Calculated properties

GGA-PBEsol run on AgCu3Co2Sn2 [Amm2] finished: total magnetic moment per atom = 0.21 μ_B/atom
GFN1-xTB (tight binding) run on β-silicon nitride [P6₃/m, no. 176], biaxially strained by +2% in the (101̄0) plane, cell otherwise fixed finished: theoretical E_g (direct) = 5.047 eV; vs experiment: unstrained Si3N4 (γ, spinel, Fd-3m): band gap 5.05 eV (direct)
PBE+D3(BJ) run on TiMoS4 [P-6m2] finished: formation energy from the elements = -1.12 eV atom⁻¹
rVV10 run on monoclinic Sn₂Ge₂SSe₃ [Pm, no. 6] finished: theoretical E_g (direct) = 0.850 eV